DFT results

Lu₂WO₆ in P2₁2₁2₁, (010) face by DFT (r2SCAN) => ionisation energy 7.18 eV
K4Hf5O12 in P-3m1, (10-11) surface by DFT (r2SCAN) => ionisation energy 4.87 eV
InGeS3 in P-31m, (0001) surface by DFT (r2SCAN) => ionisation energy 6.53 eV
Bi4Si3O12 in I-43d, (110) surface by r²SCAN+rVV10 => ionisation energy 6.50 eV
chalcopyrite ZnGeP₂, (110) face by r²SCAN+rVV10 => ionisation energy 5.56 eV
Li₂CaGeO₄ in I4̄2m, (001) face by DFT (r2SCAN) => ionisation energy 5.33 eV
Na₂TeO₃ in P2₁/c, (100) face by DFT (r2SCAN) => ionisation energy 4.96 eV
TiGeO4 in I41md, (100) surface by DFT (r2SCAN) => ionisation energy 7.99 eV
AgCdAlTe₃ in Cm, (010) face by DFT (r2SCAN) => ionisation energy 5.43 eV
MgZrO3 in R3c, (11-20) surface by DFT (r2SCAN) => ionisation energy 6.87 eV
Ca₃MgSe₄ in P4/mmm, (110) face by r²SCAN+rVV10 => ionisation energy 5.06 eV
Ge₂SiAs₃ in C2/m, (201̄) face by r²SCAN+D4 => ionisation energy 5.25 eV
beta-V₂O₅, (001) face by r²SCAN+D4 => ionisation energy 9.09 eV
K₃BrCl₂ in P3̄m1, (101̄2) face by r²SCAN+rVV10 => ionisation energy 6.11 eV
Zn₃BeS₄ in R3m, (112̄0) face by DFT (r2SCAN) => ionisation energy 6.38 eV
2H beta-GaSe, (0001) face by r²SCAN+rVV10 => ionisation energy 5.73 eV; vs observed: GaSe (phase not stated): ionisation energy = 5.4 eV